DFT results

1. Zn2In2O5 (R3m, rhombohedral): r2SCAN ferroelectric switching barrier (upper bound) 126 meV/atom, polar double-well depth (upper bound) 112 meV/atom, upper bound on the ideal switching field 4884 MV/cm, energy of the nonpolar reference structure relative to the polar phase 112 meV/atom
2. Ti3Sn2O10 (Cmm2, orthorhombic): r2SCAN ferroelectric switching barrier (upper bound) 343 meV/atom, energy of the nonpolar reference structure relative to the polar phase 317 meV/atom
3. LuY15O24 (C2, monoclinic): r2SCAN ferroelectric switching barrier (upper bound) 161 meV/atom, polar double-well depth (upper bound) 123 meV/atom, upper bound on the ideal switching field 62.0 MV/cm, energy of the nonpolar reference structure relative to the polar phase 161 meV/atom
4. Na2SiO2(OH)2·5H2O (P21, monoclinic): r²SCAN+rVV10 ferroelectric switching barrier (upper bound) 201 meV/atom, polar double-well depth (upper bound) 62.9 meV/atom, energy of the nonpolar reference structure relative to the polar phase 62.9 meV/atom
5. Mg2InWO6 (P1): r²SCAN+U ferroelectric switching barrier (upper bound) 92.3 meV/atom
6. CaSi7N10 (Pc): r2SCAN ferroelectric switching barrier (upper bound) 274 meV/atom, polar double-well depth (upper bound) 236 meV/atom, upper bound on the ideal switching field 139 MV/cm, energy of the nonpolar reference structure relative to the polar phase 236 meV/atom
7. ZnP2 (Pna21, orthorhombic): r2SCAN ferroelectric switching barrier (upper bound) 227 meV/atom, polar double-well depth (upper bound) 227 meV/atom, upper bound on the ideal switching field 88.6 MV/cm, energy of the nonpolar reference structure relative to the polar phase 227 meV/atom
8. Ca4Hf4O11 (Pm, monoclinic): r2SCAN ferroelectric switching barrier (upper bound) 50.5 meV/atom, polar double-well depth (upper bound) 50.5 meV/atom, upper bound on the ideal switching field 216 MV/cm, energy of the nonpolar reference structure relative to the polar phase 50.5 meV/atom
9. MoO3 (Pc, monoclinic): r²SCAN+rVV10 ferroelectric switching barrier (upper bound) 69.0 meV/atom, upper bound on the ideal switching field 36.7 MV/cm, energy of the nonpolar reference structure relative to the polar phase 51.8 meV/atom
10. MgZn3W4O16 (P2, monoclinic): r2SCAN ferroelectric switching barrier (upper bound) 126 meV/atom, polar double-well depth (upper bound) 126 meV/atom, energy of the nonpolar reference structure relative to the polar phase 126 meV/atom
11. NaNbS6 (Cc, monoclinic): r2SCAN ferroelectric switching barrier (upper bound) 314 meV/atom, polar double-well depth (upper bound) 199 meV/atom, energy of the nonpolar reference structure relative to the polar phase 199 meV/atom
12. SrHfGe2O7 (C2, monoclinic): r2SCAN ferroelectric switching barrier (upper bound) 442 meV/atom, upper bound on the ideal switching field 133 MV/cm, energy of the nonpolar reference structure relative to the polar phase 442 meV/atom
13. alpha-Ge3N4: r2SCAN ferroelectric switching barrier (upper bound) 181 meV/atom, polar double-well depth (upper bound) 181 meV/atom, energy of the nonpolar reference structure relative to the polar phase 181 meV/atom
14. Ca4DyO(BO3)3 (Cm): r2SCAN (remark: 4f levels left out) ferroelectric switching barrier (upper bound) 404 meV/atom, upper bound on the ideal switching field 234 MV/cm, energy of the nonpolar reference structure relative to the polar phase 404 meV/atom
15. Na(CH4ON2)Cl·H2O (C2): r²SCAN+rVV10 ferroelectric switching barrier (upper bound) 144 meV/atom, polar double-well depth (upper bound) 144 meV/atom, upper bound on the ideal switching field 277 MV/cm, energy of the nonpolar reference structure relative to the polar phase 144 meV/atom
16. POF (Pna21, orthorhombic): r²SCAN+rVV10 ferroelectric switching barrier (upper bound) 257 meV/atom, polar double-well depth (upper bound) 16.6 meV/atom, energy of the nonpolar reference structure relative to the polar phase 16.6 meV/atom